ωB97X-D3(BJ) predicts that the gas-phase oxidative addition of Si<sub>2</sub>H<sub>6</sub> to Ru(C<sub>6</sub>H<sub>6</sub>) to form Ru(C<sub>6</sub>H<sub>6</sub>)(SiH<sub>3</sub>)<sub>2</sub> (remark: a species has a lower, rearranged form; the bond is only partly broken in the product; a species is a high-lying triplet, not what would really form) has a Hirshfeld charge on the Ru in the product of 0.17 e. ωB97X-D3(BJ) predicts that the gas-phase reaction Ru(C6H6) + C6H5OH → RuH(OC6H5)(C6H6) (second reactant: a molecular model of a phenolic hydroxyl; surface modeled: an oxidised carbon mask, or a resist) has a Hirshfeld charge on the Ru in the product of 0.37 e. ωB97X-D3(BJ) gives the gas-phase oxidative addition Ru(chd)(CO)2 + HI → RuH(chd)I(CO)2 (chd: 1,3-cyclohexadiene) (remark: a species has a lower, rearranged form; the path may end in a higher isomer of the product) a Hirshfeld charge on the Ru in the product of 0.29 e. ωB97X-D3(BJ) gives the gas-phase oxidative addition Ru(CH3)Cp(CO) + HI → RuH(CH3)CpI(CO) a Hirshfeld charge on the Ru in the product of 0.34 e. ωB97X-D3(BJ) gives the gas-phase reaction Ru(chd)(CO)2 + Si(NH2)(OSiH3)3 → RuH(NHSi(OSiH3)3)(chd)(CO)2 (second reactant: a molecular model of an amino group on oxide; surface modeled: silicon oxynitride; chd: 1,3-cyclohexadiene) (remark: a species has a lower, rearranged form; the path may end in a higher isomer of the product) a Hirshfeld charge on the Ru in the product of 0.37 e. ωB97X-D3(BJ) gives the gas-phase reaction Ru(dmbd)(CO)2 + cyclo[NHSiH2NHSiH2] → RuH(cyclo[NSiH2NHSiH2])(dmbd)(CO)2 (second reactant: a molecular model of a silazane ring of two Si; surface modeled: silicon nitride; dmbd: 2,3-dimethylbutadiene) a Hirshfeld charge on the Ru in the product of 0.33 e. ωB97X-D3(BJ) predicts that the oxidative addition reaction Ru(dmbd)(CO)<sub>2</sub> + SiH<sub>2</sub>Cl<sub>2</sub> → Ru(SiH<sub>2</sub>Cl)(dmbd)Cl(CO)<sub>2</sub> in the gas phase (dmbd: 2,3-dimethylbutadiene) has a Hirshfeld charge on the Ru in the product of 0.26 e. ωB97X-D3(BJ) predicts that the gas-phase oxidative addition Ru(dmbd)(CO)2 + HI → RuH(dmbd)I(CO)2 (dmbd: 2,3-dimethylbutadiene) (remark: a species has a lower, rearranged form; the path may end in a higher isomer of the product) has a Hirshfeld charge on the Ru in the product of 0.28 e. ωB97X-D3(BJ) predicts that the gas-phase oxidative addition Ru(PhEt) + CH3OH → RuH(CH3O)(PhEt) (PhEt: ethylbenzene) has a Hirshfeld charge on the Ru in the product of 0.35 e. ωB97X-D3(BJ) predicts that the gas-phase reaction Ru(chd)(CO)2 + C6H5OH → RuH(OC6H5)(chd)(CO)2 (second reactant: a molecular model of a phenolic hydroxyl; surface modeled: an oxidised carbon mask, or a resist; chd: 1,3-cyclohexadiene) has a Hirshfeld charge on the Ru in the product of 0.34 e. ωB97X-D3(BJ) gives the gas-phase oxidative addition Ru(Me-amd)2(CO) + H2O → RuH(Me-amd)2(OH)(CO) (Me-amd: N,N'-dimethylacetamidinate) a Hirshfeld charge on the Ru in the product of 0.52 e. ωB97X-D3(BJ) predicts that the gas-phase reaction Ru(chd)(CO)2 + Si(OH)(NH2)3 → RuH(OSi(NH2)3)(chd)(CO)2 (second reactant: a molecular model of a silanol on nitride; surface modeled: silicon nitride; chd: 1,3-cyclohexadiene) (remark: the new group bends back onto the metal, which a surface may not allow) has a Hirshfeld charge on the Ru in the product of 0.34 e. ωB97X-D3(BJ) predicts that the gas-phase reaction Ru(tmm)(CO)2 + Si(CH3)(OSiH3)3 → Ru(Si(OSiH3)3)(CH3)(tmm)(CO)2 (second reactant: a molecular model of a methyl; surface modeled: a low-k organosilicate; tmm: trimethylenemethane) has a Hirshfeld charge on the Ru in the product of 0.33 e. ωB97X-D3(BJ) predicts that the gas-phase oxidative addition of HI to Ru(CO)<sub>3</sub> to form RuHI(CO)<sub>3</sub> has a Hirshfeld charge on the Ru in the product of 0.23 e. ωB97X-D3(BJ) predicts that the gas-phase oxidative addition Ru(C2H5)Cp(CO) + CH3CH2I → Ru(C2H5)2CpI(CO) has a Hirshfeld charge on the Ru in the product of 0.38 e. ωB97X-D3(BJ) predicts that the gas-phase oxidative addition of HI to Ru(CH<sub>2</sub>CHCHCH<sub>2</sub>)(CO)<sub>2</sub> to form RuH(CH<sub>2</sub>CHCHCH<sub>2</sub>)I(CO)<sub>2</sub> (remark: a species has a lower, rearranged form; the path may end in a higher isomer of the product) has a Hirshfeld charge on the Ru in the product of 0.28 e.